{"compound": "uncovered (110) surface of TiO2 with the rutile structure", "system": "ordered monolayer of the carboxylic acid C13H26O2 (R-COOH → RCOO* + H*, R = dodecyl, H* on a surface anion)", "method": "optB88-vdW on rev-vdW-DF2 geometries", "remark": "this kind of calculation missed its lab check; sensitive to the slab's thickness; at one density or more, not every molecule is bonded to the surface; at one density or more, protons moved, so the layer isn't quite the equation's product", "energetically most favorable coverage on a per-molecule basis (out of 2.61, 3.49 and 5.23) [molecules/nm²]": 2.61}
{"compound": "pristine RuAl(110)", "system": "ordered monolayer of the alkyne C12H5F17 (R-C≡CH → RCC* + ½ H2, R = 1H,1H,2H,2H-perfluorodecyl)", "method": "r2SCAN+rVV10 on rev-vdW-DF2 geometries", "remark": "this kind of calculation missed its lab check; r2SCAN+rVV10's magnetism here may be an artefact", "energetically most favorable coverage on a per-molecule basis (out of 2.28, 2.66 and 3.19) [molecules/nm²]": 2.66}